* zinc-blende GaAs, Ti$_{Ga}$, charge +1: r2SCAN As Bader charge averaged over 4 atoms located 2.5 Å from the center of the defect -0.86 e, Ga Bader charge averaged over 12 atoms located 4.0 Å from the center of the defect 0.67 e